[transition-state theory on r2SCAN+rVV10] clean (111) facet of Cu, reaction Hf(MeCp)2Me2 → C14H19Hf* + H* (by C-H scission; Hf(MeCp)2Me2 = dimethylbis(methylcyclopentadienyl)hafnium) at a full inhibitor layer of butanethiol (bound by BuSH → C4H9S* + ½ H2; 6.1 per nm²), less one molecule per cell,, 10 Pa gas pressure, 1.48 nm² cell (remark: not checked against measurements; a product has no bond to the surface, and might desorb; an unconfirmed saddle; with estimated vibrations): log10 of the reverse rate constant in s⁻¹ (250 °C) = 0.6
[r2SCAN+rVV10] amorphous HfO2 with 6.7×10¹⁴ OH/cm², reaction [C4H10O3Si]H* + HfCl4 → [C4H10O3Si]HfCl3* + HCl at a full inhibitor layer of butyltrihydroxysilane (bound by Si(nBu)(OH)3 + OH* → SiC4H11O3* + H2O; 4.2 per nm²), less one molecule per cell,, surface cell area 1.19 nm² (remark: an unconfirmed saddle; one patch of a glass that a learned potential made; the reference layer relaxed to a lower form): reacting H-Cl distance at the transition state = 1.42 Å, reacting Hf-O distance at the transition state = 2.00 Å, reacting O-H distance at the transition state = 1.41 Å, reacting Hf-Cl distance at the transition state = 2.82 Å
[HSE06-D3(BJ)//r2SCAN+rVV10] amorphous WO3, OH coverage 4.1 nm⁻² (native WOx model), reaction C4H10O3P* + H* → C4H10 + HO3P* at a full inhibitor layer of butylphosphonic acid (bound by BuPO3H2 + OH* → PC4H10O3* + H2O; 1.4 per nm²), surface cell area 1.46 nm² (remark: r2SCAN+rVV10 missed its lab check on layers' densities and losses; a lower path may exist; one patch of a glass that a learned potential made): activation barrier = 2.75 eV
[rev-vdW-DF2//r2SCAN+rVV10] model of the native oxide film on cobalt, wurtzite CoO(0001) with bridging OH at a surface density of 5.7 nm⁻², reaction HfCl4 → HfCl3* + Cl* at a full inhibitor layer of (dimethylamino)trimethylsilane (bound by SiMe3(NMe2) + H* → SiC3H9* + C2H7N; 2.8 per nm²), surface cell area 1.40 nm² (remark: not checked against measurements; this method nearly closes the oxide's gap): transition-state energy (relative to the separated reactants) = 1.34 eV, activation barrier (from the adsorbed state) = 1.63 eV, shift of the transition-state energy by the inhibitor (inhibited less uninhibited surface, each at its best site) = 3.68 eV
[transition-state theory on rev-vdW-DF2//r2SCAN+rVV10] clean TiN(100), reaction [C4H7O]* + Mo(CO)6 → [C4H7O]Mo(CO)5* + CO at a full inhibitor layer of butanal (bound by butanal → C4H7O* + ½ H2; 5.6 per nm²), 10 Pa gas pressure, 1.78 nm² cell (remark: not checked against measurements; an unconfirmed saddle; the separated products may be too high; with estimated vibrations): log10 of the net rate per site in s⁻¹, ignoring competing reactions (150 °C) = -31.1, log10 of the net rate per site in s⁻¹, ignoring competing reactions (250 °C) = -25.6, log10 of the net rate per site in s⁻¹, ignoring competing reactions (350 °C) = -21.7
[optB88-vdW//r2SCAN+rVV10] Cl/NH-terminated β-Si3N4(0001) (6.0 Cl nm⁻², 6.0 NH nm⁻²), reaction Ru(tmm)(CO)3 → Ru(tmm)(CO)2* + CO (Ru(tmm)(CO)3 = tricarbonyl(trimethylenemethane)ruthenium), surface cell area 1.50 nm² (remark: not checked against measurements): reaction energy (from the separated reactants to the adsorbed products) = 1.02 eV, reaction energy (from the separated reactants to the separated products) = 1.15 eV, desorption energy of the gaseous product = 0.14 eV
[transition-state theory on optB88-vdW//r2SCAN+rVV10] bare Ru(0001), reaction C9H22NO3Si* → C9H21NO3Si + H* at a full inhibitor layer of (3-aminopropyl)triethoxysilane (bound by APTES → SiC9H22NO3* + ½ H2; 1.3 per nm²), 1.57 nm² cell (remark: r2SCAN+rVV10 missed its lab check on layers' densities and losses): Arrhenius activation energy of the forward reaction (250 °C) = 0.48 eV, log10 of the rate constant of the forward reaction in s⁻¹ (250 °C) = 8.8, log10 of the reverse rate constant in s⁻¹ (250 °C) = 5.9, Arrhenius activation energy of desorption of the gaseous product (250 °C) = 3.16 eV, log10 of the rate constant of desorption of the gaseous product in s⁻¹ (250 °C) = -7.7
[HSE06-D3(BJ)//r2SCAN+rVV10] Si(110), with one H on each top Si atom, MoCl5 adsorbed, 1.25 nm² cell (remark: not checked against measurements; its electronic state is in doubt): molecular adsorption energy (negative if bound) = -0.62 eV
[transition-state theory on r2SCAN+rVV10] clean (110) facet of W, reaction Mo(cht)(CO)3 → C10H7MoO3* + H* (by C-H scission; Mo(cht)(CO)3 = tricarbonyl(cycloheptatriene)molybdenum) at a full inhibitor layer of pyridine (bound by pyridine → C5H4N* + ½ H2; 4.7 per nm²), less one molecule per cell,, 10 Pa gas pressure, 1.48 nm² cell (remark: not checked against measurements; with estimated vibrations): log10 of the prefactor of the reaction from the adsorbed state in s⁻¹ (250 °C) = 9.4
[transition-state theory on HSE06-D3(BJ)//r2SCAN+rVV10] amorphous SiO2 with 4.1×10¹⁴ OH/cm², H2 adsorbed on a full inhibitor layer of dichlorodimethylsilane (bound by SiMe2Cl2 + H* → SiC2H6Cl* + HCl; 2.8 per nm²), 10 Pa gas pressure, 1.45 nm² cell (remark: r2SCAN+rVV10 missed its lab check on layers' densities and losses; one patch of a glass that a learned potential made; the slab has a lower form): log10 of the equilibrium fractional coverage by the intact molecule, ignoring reactions (250 °C) = -7.5
[r2SCAN+rVV10] clean (0001) facet of Co, dicarbonyl(cyclopentadienyl)cobalt adsorbed on a full inhibitor layer of (dimethylamino)trimethylsilane (bound by SiMe3(NMe2) → SiC5H14N* + ½ H2; 2.0 per nm²), less one molecule per cell,, surface cell area 1.47 nm² (remark: not checked against measurements): molecular adsorption energy (negative if bound) = -2.80 eV
[transition-state theory on optB88-vdW//r2SCAN+rVV10] amorphous Al2O3 with 7.2 OH per nm², trimethylindium adsorbed on a full inhibitor layer of (dimethylamino)trimethylsilane (bound by SiMe3(NMe2) + H* → SiC3H9* + C2H7N; 2.7 per nm²), 1.11 nm² cell, gas at 10 Pa (remark: not checked against measurements; one patch of a glass that a learned potential made; the slab has a lower form; with estimated vibrations): log10 of the equilibrium fractional coverage by the intact molecule, ignoring reactions (250 °C) = -5.1
[transition-state theory on rev-vdW-DF2//r2SCAN+rVV10] H/Si0.5Ge0.5(100)-(2×1) (two H per dimer, one on each atom), reaction Si-H* + SiH3Cl → Si-Cl* + SiH4, 10 Pa gas pressure, 1.22 nm² cell (remark: this method missed its lab check on sticking probabilities; one random arrangement of the alloy; with estimated vibrations): log10 of the rate constant of the reaction from the adsorbed state in s⁻¹ (250 °C) = -2.4
[transition-state theory on HSE06-D3(BJ)//r2SCAN+rVV10] amorphous InGaZnO4 with 6.9×10¹⁴ OH/cm², reaction Ru(tmm)(CO)3 → Ru(tmm)(CO)2* + CO (Ru(tmm)(CO)3 = tricarbonyl(trimethylenemethane)ruthenium) at a full inhibitor layer of aniline (bound by aniline + OH* → C6H6N* + H2O; 4.3 per nm²), 10 Pa gas pressure, 1.16 nm² cell (remark: not checked against measurements; from a constrained structure, not a true saddle; its electronic state is in doubt; one patch of a glass that a learned potential made; the slab has a lower form; with estimated vibrations): log10 of the rate constant of the reaction from the adsorbed state in s⁻¹ (250 °C) = -35.0
[transition-state theory on r2SCAN+rVV10] (0001)-oriented 4H-SiC whose topmost Si atoms each carry one chemisorbed H, tricarbonyl(2,3-dimethylbutadiene)ruthenium adsorbed, 10 Pa gas pressure, 0.98 nm² cell (remark: not checked against measurements; on the hexagonally stacked one of this polytype's two terraces): log10 of the equilibrium fractional coverage by the intact molecule, ignoring reactions (250 °C) = -10.2
[optB88-vdW//r2SCAN+rVV10] bare Pt(111), methoxo(methyl)bis(methylcyclopentadienyl)hafnium adsorbed, 1.07 nm² cell (remark: not checked against measurements; its electronic state is in doubt): molecular adsorption energy (negative if bound) = -1.90 eV
[r2SCAN+rVV10] Mo(110)-(2×1)-O (0.5 ML, threefold hollow sites), reaction RuCp2 → C10H9Ru* + H* (by C-H scission, with the H going to the surface's O; RuCp2 = bis(cyclopentadienyl)ruthenium), surface cell area 1.12 nm²: Bader charge of the reacting Mo atom at the transition state = 0.34 e, Bader charge of the reacting O atom at the transition state = -1.12 e, Bader charge of the reacting C atom at the transition state = -0.37 e, Bader charge of the reacting H atom at the transition state = 0.18 e
[transition-state theory on rev-vdW-DF2//r2SCAN+rVV10] bare cubic TaN(100), distorted, reaction Hf(NMe2)4 → Hf(NMe2)3* + NMe2* (Hf(NMe2)4 = tetrakis(dimethylamido)hafnium) at a full inhibitor layer of aniline (bound by aniline → C6H6N* + ½ H2; 3.9 per nm²), less one molecule per cell,, 1.54 nm² cell, gas at 10 Pa (remark: not checked against measurements; a structure isn't fully relaxed; an upper limit; from a constrained structure, not a true saddle; its electronic state is in doubt; the ideal slab's distortion is peculiar to this cell; the true top may be higher; with estimated vibrations): log10 of the rate constant of the reaction from the adsorbed state in s⁻¹ (250 °C) = -23.7
[transition-state theory on r2SCAN+rVV10] bare NiAl(110), reaction Hf(NEtMe)4 → Hf(NEtMe)3* + NEtMe* (Hf(NEtMe)4 = tetrakis(ethylmethylamido)hafnium), 0.92 nm² cell, gas at 10 Pa (remark: this method missed its lab check on sticking probabilities; crowded by its periodic images; the product can fall back, so it assumes a further step that takes 1 s): log10 of the net rate per site in s⁻¹, ignoring competing reactions (150 °C) = -2.7, log10 of the net rate per site in s⁻¹, ignoring competing reactions (250 °C) = -2.1, log10 of the net rate per site in s⁻¹, ignoring competing reactions (350 °C) = -4.1, log10 of the net rate per site in s⁻¹, ignoring competing reactions (450 °C) = -6.1
[transition-state theory on optB88-vdW//r2SCAN+rVV10] OH-terminated disordered RuO2 layer on Ru(0001) at 3.8 OH/nm², modelling native ruthenium oxide, tetrakis(dimethylamido)zirconium adsorbed, surface cell area 1.57 nm² (remark: not checked against measurements; includes a change of the surface's moments; includes a rearrangement of the surface; its electronic state is in doubt; one patch of a glass that a learned potential made): Arrhenius activation energy of molecular desorption (250 °C) = 3.30 eV, log10 of the rate constant of molecular desorption in s⁻¹ (150 °C) = -16.4, log10 of the rate constant of molecular desorption in s⁻¹ (250 °C) = -8.9, log10 of the rate constant of molecular desorption in s⁻¹ (350 °C) = -3.8, log10 of the rate constant of molecular desorption in s⁻¹ (450 °C) = -0.1